Formula; Symmetry; Method; ΔH_mix relative to Rb2LiIrBr6 (P-3m1) and Rb2LiIrI6 (P-3m1) [meV/atom]
monoclinic Rb2LiIrI4Br2; No. 12; r²SCAN+SOC; -2.590